Calculated properties

Formula	Symmetry	System	Functional	Remark	Result
hexagonal Ti3SiN2	No. 194	S interstitial	r2SCAN	with one N atom pushed out of its site	relaxation volume of one S interstitial 17.8 Å^3
monoclinic ScSbS3(001) surface	No. 11	-	r2SCAN	on (001), next to S and Sb	r2SCAN activation energy for H2 dissociation from the gas phase 1.668 eV; r²SCAN co-adsorption energy of adjacent H2 fragments 1.00 eV; E_TS(H2 dissociation, r²SCAN) 1.67 eV
Cu2ZnGeTeS3	Cm	share: 35	HSE06 with 35% exact exchange	-	E_g (HSE06, α = 35%) 1.58 eV
Ti2MoGe2	P4/mbm	(221) surface	r2SCAN	-	electron work function 4.33 eV
γ-brass Fe2Zn11	-	-	r2SCAN	-	ΔE_f 0.00 eV per atom
RhPtBeZn	F-43m	(100) surface	r2SCAN	-	E_surf 2.25 J m⁻²
rhombohedral Cu3TaSe3S	No. 160	-	r2SCAN	-	static relative permittivity ε_r screening a point charge 6.7
monoclinic Cu2GeO3	No. 9	N substitutional on O	r2SCAN, against HSE06's band edges	-	ionisation energy of the defect's deepest level with respect to the closer band edge 0.24 eV; acceptor energy level E_A measured from the top of the valence band 1.31 eV
rhombohedral BiSbTe3	No. 160	Ni interstitial	the study of a defect (r2SCAN+rVV10, against HSE06's band edges)	-	E_f(defect) at E_F = (E_V + E_C)/2 for the most favorable chemical potentials 1.24 eV; energy to form the interstitial from its elemental reservoir at a mid-gap Fermi level 0.74 eV
tetragonal AgCuZnSnTe4	No. 82	-	r2SCAN+rVV10	-	density 6.00 g/cc; energy relative to the most stable decomposition products 25 meV atom⁻¹; E_coh 3.02 eV per atom
CaTi2SnO6	Pmc21	-	HSE06	-	ΔE_f -2.77 eV per atom
tetragonal CaPd4P3	No. 123	-	r2SCAN	-	cell volume per atom 16.1 Å³ per atom
monoclinic barium disulfide	No. 15	-	r2SCAN	-	calculated min. direct gap 1.98 eV
orthorhombic Sr2Pt4In3	No. 64	neutral Sr vacancy, Sr-rich	r2SCAN	-	E_f 2.95 eV
rhombohedral barium arsenate	No. 166	-	r2SCAN	-	total magnetic moment per atom 0.00 μ_B/atom
orthorhombic Ga2AlN3	No. 44	neutral Al vacancy, Al-rich	r2SCAN+rVV10	-	E_f 9.53 eV